Computed values

Q: What does CCSD(T)//ωB97X-D3(BJ) give for the gas-phase protolysis SiF4 + HI → SiF3I + HF?
A: The H(products) − H(reactants) at 298 K is 86.1 kJ mol⁻¹.

Q: What does PBE0-D3(BJ)//ωB97X-D3(BJ) give for the gas-phase reaction H2O + cyclo[OSiH2OSiH2OSiH2OSiH2] → HOSiH2OSiH2OSiH2OSiH2OH (second reactant: a molecular model of a siloxane ring of four Si; surface modeled: silica) (remark: not checked against measurements)?
A: The H(products) − H(reactants) at 298 K is -6.0 kJ mol⁻¹.

Q: What does CCSD(T)//PBE0-D3(BJ) give for the gas-phase reaction Zr(OMe)3(OEt) → ZrH(OMe)3 + MeCHO (remark: not checked against measurements)?
A: The molar enthalpy of reaction, Δ_rH_m, at 298 K is 230.1 kJ mol⁻¹.

Task: estimate the PBE0-D3(BJ)//ωB97X-D3(BJ) result for SiHCl$_3$ + SiH$_3$N(CH$_3$)$_2$ → SiCl$_3$N(CH$_3$)$_2$ + SiH$_4$ (gas-phase ligand exchange) (remark: not checked against measurements).
Answer: H(products) − H(reactants) at 298 K -32.0 kJ mol⁻¹

Q: What does ωB97M(2)//PBE0-D3(BJ) give for the gas-phase reaction V(OiPr)4 → VH(OiPr)3 + Me2CO (remark: not checked against measurements)?
A: The molar enthalpy of reaction, Δ_rH_m, at 298 K is 191.3 kJ mol⁻¹.

Q: What does r2SCAN-D4//PBE0-D3(BJ) give for the gas-phase reaction Al(N(CH3)2)2(MeCp) → AlH(N(CH3)2)(MeCp) + CH3NCH2 (remark: not checked against measurements)?
A: The 298 K enthalpy of reaction is 149.0 kJ mol⁻¹.

Task: estimate the PW6B95-D3(BJ)//ωB97X-D3(BJ) result for the protolytic elimination of HF from MoF$_5$ + HCl to form MoClF$_4$ in the gas phase (remark: the same calculation in ωB97M-V missed its lab check on transition metals' reaction enthalpies).
Answer: H(products) − H(reactants) at 298 K -6.1 kJ mol⁻¹

Q: What does r2SCAN-D4//PBE0-D3(BJ) give for the gas-phase reaction P(OEt)3 → PH(OEt)2 + MeCHO (remark: not checked against measurements)?
A: The molar enthalpy of reaction, Δ_rH_m, at 298 K is 136.0 kJ mol⁻¹.

Q: What does PBE0-D3(BJ) give for the gas-phase reaction CH3C(CH2)NCH2 → CH3CCH2 + CH2N (remark: not checked against measurements)?
A: The 298 K enthalpy of reaction is 347.6 kJ mol⁻¹ and the entropy of reaction at 298 K and 1 bar is 180 J/(mol K).

Task: estimate the ωB97M(2)//PBE0-D3(BJ) result for the gas-phase reaction AlCl2(OtBu) → AlCl2(OH) + Me2C=CH2 (remark: not checked against measurements).
Answer: molar enthalpy of reaction, Δ_rH_m, at 298 K 63.6 kJ mol⁻¹

Q: What does PBE0-D3(BJ) give for the gas-phase reaction Bi(OtBu)3 + NH3 → Bi(NH2)(OtBu)2 + tBuOH (remark: not checked against measurements)?
A: The molar enthalpy of reaction, Δ_rH_m, at 298 K is 32.4 kJ mol⁻¹ and the entropy of reaction at 298 K and 1 bar is 42 J/(mol K).

Task: estimate the PBE0-D3(BJ)//ωB97X-D3(BJ) result for the vapor-phase ligand metathesis of RuCl4 with AlH3 giving RuHCl3 and AlH2Cl (remark: not checked against measurements; a ground state's spin is unsure).
Answer: H(products) − H(reactants) at 298 K -142.6 kJ mol⁻¹

Q: What does PW6B95-D3(BJ)//ωB97X-D3(BJ) give for the gas-phase ligand exchange SiH2I2 + SiH3N(CH3)2 → SiHI2N(CH3)2 + SiH4 (remark: not checked against measurements)?
A: The H(products) − H(reactants) at 298 K is -28.7 kJ mol⁻¹.

Q: What does r2SCAN+rVV10//PBE0-D3(BJ) give for the gas-phase reaction Ta(CH3O)5 → Ta(CH3O)4 + CH3O (remark: not checked against measurements)?
A: The 298 K enthalpy of reaction is 413.1 kJ mol⁻¹.

Task: estimate the r2SCAN-D4//PBE0-D3(BJ) result for the gas-phase reaction Hf(NHMe)4 → HfH(NHMe)3 + HN=CH2 (remark: not checked against measurements).
Answer: molar enthalpy of reaction, Δ_rH_m, at 298 K 209.7 kJ mol⁻¹

Q: What does rev-vdW-DF2//PBE0-D3(BJ) give for the gas-phase reaction AlH(CH3)2 → Al(CH3)2 + H (remark: not checked against measurements)?
A: The 298 K enthalpy of reaction is 345.6 kJ mol⁻¹.

Q: What does ωB97M(2)//PBE0-D3(BJ) give for the gas-phase reaction cyclo[CH2CH2CH2CH2CH2CH2CHCH] → cyclo[CH2CH2CH2CH2CHCHCHCH] + H2 (remark: not checked against measurements)?
A: The 298 K enthalpy of reaction is 93.1 kJ mol⁻¹.

Task: estimate the CCSD(T)//PBE0-D3(BJ) result for the gas-phase reaction TeF2 + H2O → TeF(OH) + HF (remark: not checked against measurements).
Answer: molar enthalpy of reaction, Δ_rH_m, at 298 K -1.5 kJ mol⁻¹

Task: estimate the r2SCAN-D4//PBE0-D3(BJ) result for the gas-phase reaction MoCl5 + HF → MoFCl4 + HCl (remark: not checked against measurements).
Answer: molar enthalpy of reaction, Δ_rH_m, at 298 K -16.0 kJ mol⁻¹

Task: estimate the ωB97M-V//ωB97X-D3(BJ) result for the gas-phase oxidative addition Rh(C2H4)Cp + SiH4 → RhH(C2H4)(SiH3)Cp (remark: this method missed its lab check on transition metals' reaction enthalpies).
Answer: H(products) − H(reactants) at 298 K -165.1 kJ mol⁻¹, reaction Gibbs energy Δ$_r$G at 100 °C and 1 bar -110.1 kJ mol⁻¹, reaction Gibbs energy Δ$_r$G at 200 °C and 1 bar -95.2 kJ mol⁻¹, reaction Gibbs energy Δ$_r$G at 300 °C and 1 bar -80.5 kJ mol⁻¹ and reaction Gibbs energy Δ$_r$G at 400 °C and 1 bar -65.9 kJ mol⁻¹

Q: What does PBE0-D3(BJ)//ωB97X-D3(BJ) give for the gas-phase reaction MoH2Cp2 + cyclo[OSiH2OSiH2OSiH2OSiH2] → MoH(OSiH2OSiH2OSiH2OSiH3)Cp2 (second reactant: a molecular model of a siloxane ring of four Si; surface modeled: silica) (remark: not checked against measurements)?
A: The H(products) − H(reactants) at 298 K is 90.5 kJ mol⁻¹.

Task: estimate the ωB97M(2)//PBE0-D3(BJ) result for the gas-phase reaction Hf(tBu)(NMe2)3 → HfH(NMe2)3 + Me2C=CH2 (remark: not checked against measurements).
Answer: molar enthalpy of reaction, Δ_rH_m, at 298 K 91.0 kJ mol⁻¹

Q: What does PBE0-D3(BJ)//ωB97X-D3(BJ) give for the gas-phase reaction MoOF4 + Si(NH2)3 → MoF4 + Si(O)(NH2)3 (second reactant: a molecular model of a K centre, which is a threefold Si with an unpaired electron; surface modeled: silicon nitride) (remark: not checked against measurements; the pair has a much lower bound form, so the molecule may stay on the site instead)?
A: The H(products) − H(reactants) at 298 K is 60.5 kJ mol⁻¹.

Q: What does PBE0-D3(BJ) give for the gas-phase reaction cyclo[C(CH2)CHCHCHCH] → cyclo[C(CH2)CHCCHCH] + H (remark: not checked against measurements)?
A: The 298 K enthalpy of reaction is 472.5 kJ mol⁻¹ and the entropy of reaction at 298 K and 1 bar is 125 J/(mol K).

Task: estimate the CCSD(T)//PBE0-D3(BJ) result for the gas-phase reaction SiH3(OCH2CF3) → SiH2 + CF3CH2OH (remark: not checked against measurements).
Answer: molar enthalpy of reaction, Δ_rH_m, at 298 K 307.4 kJ mol⁻¹

Q: What does PW6B95-D3(BJ)//ωB97X-D3(BJ) give for the gas-phase silylation reaction TiBr$_4$ + SiHCl$_3$ → Ti(SiCl$_3$)Br$_3$ + HBr (remark: not checked against measurements)?
A: The H(products) − H(reactants) at 298 K is 150.1 kJ mol⁻¹.

Q: What does PBE0-D3(BJ) give for the gas-phase reaction SiH3N(CH3)2 → SiHN(CH3)2 + H2 (remark: not checked against measurements)?
A: The 298 K enthalpy of reaction is 156.1 kJ mol⁻¹ and the entropy of reaction at 298 K and 1 bar is 110 J/(mol K).

Q: What does RPBE//PBE0-D3(BJ) give for the gas-phase reaction SiH2F2 → SiF2 + H2 (remark: not checked against measurements)?
A: The 298 K enthalpy of reaction is 115.2 kJ mol⁻¹.

Task: estimate the r2SCAN-D4//PBE0-D3(BJ) result for the gas-phase reaction BMe2(StBu) → BMe2(SH) + Me2C=CH2 (remark: not checked against measurements).
Answer: molar enthalpy of reaction, Δ_rH_m, at 298 K 68.6 kJ mol⁻¹

Task: estimate the r2SCAN-D4//ωB97X-D3(BJ) result for the gas-phase ligand exchange MoO2Br2 + Al(CH3)3 → MoO2(CH3)Br + Al(CH3)2Br (remark: not checked against measurements).
Answer: H(products) − H(reactants) at 298 K -41.4 kJ mol⁻¹

Q: What does CCSD(T)//PBE0-D3(BJ) give for the gas-phase reaction VO(OiPr)3 → V(O)H(OiPr)2 + Me2CO (remark: not checked against measurements)?
A: The molar enthalpy of reaction, Δ_rH_m, at 298 K is 183.3 kJ mol⁻¹.

Q: What does optB88-vdW//PBE0-D3(BJ) give for the gas-phase reaction Ru3(CO)12 → Ru3(CO)11 + CO (remark: the same calculation in ωB97M-V missed its lab check)?
A: The 298 K enthalpy of reaction is 143.1 kJ mol⁻¹.